Computed values

VPt2Se4Te2 (P-3m1), at 2 GPa
functional: vdW-DF-cx
N(E) within ~0.2 eV of E_F: 0.486 states/eV per atom
spin polarization P close to the Fermi level: 68.68 %
maximum atom-resolved spin moment: 1.689 μB

α-MgH2 (P4_2/mnm, tetragonal)
functional: r²SCAN
static dielectric constant κ: 9.3

bcc Cr
functional: LDA
N(E) within ~0.2 eV of E_F: 0.689 states/eV per atom
mean Fermi speed: 5.584 10⁵ m/s
Drude ħω_p (rms average over x, y and z): 7.704 eV
direction-averaged resistivity scaling figure of merit (ρ_0λ): 5.378 10⁻¹⁶ Ω m²

LiCs3BrICl2 (P4/mmm)
functional: PET-OMat-S (machine-learned potential)
elastic stiffness constant C44: 3.90 GPa

SnInNi6 (P4/mmm, tetragonal)
functional: MACE-MPA-0 (machine-learned potential)
volume per atom: 13.0 A^3/atom

Cu2Cd3MgO6 (P3m1, trigonal), ε_biax = -0.8% in the (0001) plane
functional: PET-OMat-S (machine-learned potential)
volume per atom: 13.9 A^3/atom

Sn3Se4S2, freestanding sheet, +1% in-plane uniaxial strain perpendicular to the shortest lattice vector
functional: GGA-PBE
effective mass of electrons: 0.35 m₀

NiPdTi2Si4 (Pm, monoclinic)
functional: r²SCAN
N(E) within ~0.2 eV of E_F: 0.391 states/eV per atom